Computed values

Q: What does MACE-MPA-0 (machine-learned potential) give for tetragonal Fe2V3W (space group P4/mmm)?
A: The bulk modulus K is 237 GPa.

Task: estimate the GGA-PBEsol result for monoclinic AgAs2AuK2Rb2 (space group Pm).
Answer: average volume per atom 30.4 A^3/atom

Q: What does mBEEF give for Cu5Si (space group P-62m)?
A: The average volume per atom is 11.4 A^3/atom.

Task: estimate the HSE result for Cs2AuAs (space group Cmcm).
Answer: calculated lowest direct bandgap 1.589 eV and harmonic mean of the directional hole effective masses 1.000 m_0

Q: What does HSE give for tetragonal Ca2Pb2Sb2Se (space group I4/mmm)?
A: The average volume per atom is 34.0 A^3/atom.

Q: What does r²SCAN give for NbPdNO (space group P4/nmm) (on the lattice of NbNiNO)?
A: The calculated energy band gap is 0.00 eV.

Task: estimate the r²SCAN+D3(BJ) result for tetragonal CHN (space group I4mm) (at 0.5 GPa).
Answer: average volume per atom 12.1 A^3/atom

Task: estimate the SG4 result for tetragonal Cu2InY2 (space group P4/mbm) ([110] axis strained uniaxially by +0.8%).
Answer: density of states N(E) averaged over approximately E_F ± 0.2 eV 0.781 states/eV per atom, strain energy E_s 0.332 meV/atom and σ_uniaxial (tensile > 0) 0.664 GPa

Task: estimate the r²SCAN result for Pb4Hg2Se5Te (space group P-3m1).
Answer: formation enthalpy -0.48 eV atom⁻¹

Q: What does GGA-PBEsol give for monoclinic ordered Hf0.5Ti0.5Au (space group C2/m) (remark: doubtful: it relaxed to a cell whose proportions differ from the given one's by over 8%)?
A: The net magnetic moment μ is 0.26 μB/atom.

Task: estimate the GGA-PBEsol result for monoclinic Ba4CoGa8Ni3 (space group Cm).
Answer: formation enthalpy -0.42 eV atom⁻¹

Q: What does PBEsol+D3 give for tetragonal Cu2S2Sr (space group I4/mmm)?
A: The lowest Γ-point phonon frequency excluding acoustic modes (imaginary reported as negative) is 84.56 cm⁻¹.

Q: What does WC give for Ti5AgIn4 (space group P4/mmm)?
A: The density of states N(E) averaged over approximately E_F ± 0.2 eV is 0.908 states/eV per atom.

Q: What does LDA give for trigonal silver hexafluorotitanate (space group P-31m)?
A: The formation enthalpy is -2.59 eV atom⁻¹.

Task: estimate the PET-OMat-S (machine-learned potential) result for SrPbZn2Cl8 (space group I-4).
Answer: C44 9.50 GPa, Poisson's ratio (Voigt–Reuss–Hill average) 0.348, longitudinal acoustic velocity (polycrystalline average) 3.573 km s⁻¹, S-wave velocity of the polycrystalline material 1.725 km s⁻¹ and θ_D^el 194.1 K

Task: estimate the BLYP result for orthorhombic NbTi5 (space group Amm2) (-3% uniaxial deformation along [001], cell otherwise fixed).
Answer: density of states N(E) averaged over approximately E_F ± 0.2 eV 1.385 states/eV per atom

Q: What does GW (G0W0 from r²SCAN) give for Te2Se (space group R3m) (+2.4% biaxial strain in the (0001) plane)?
A: The calculated energy band gap is 0.45 eV.

Q: What does GGA-PBEsol give for monoclinic CoNiSi2Zr2 (space group C2/m)?
A: The bulk modulus K is 183 GPa.

Q: What does mBEEF give for cubic Cu4IrTi (space group F-43m)?
A: The formation enthalpy is -0.17 eV atom⁻¹.

Task: estimate the LMBJ result for monoclinic Ag2CdGeSSe3 (space group Cm) (remark: doubtful).
Answer: harmonic mean of the directional hole effective masses 0.464 m_0

Task: estimate the PBEsol+SOC result for tetragonal AlCuRu2 (space group P4/mmm).
Answer: calculated energy band gap 0.00 eV

Task: estimate the HSE result for rhombohedral Ag2MnO6Se (space group R3) (lattice fixed to that of Ag2MnTeO6).
Answer: net magnetic moment μ 0.30 μB/atom

Q: What does r²SCAN give for monoclinic Se2Sn3Te (space group P2/m)?
A: The average of the 6 shortest interatomic distances from the Sn site is 3.072 Å.

Task: estimate the GGA-PBEsol result for PbSnS3 (space group Cmcm).
Answer: average volume per atom 22.7 A^3/atom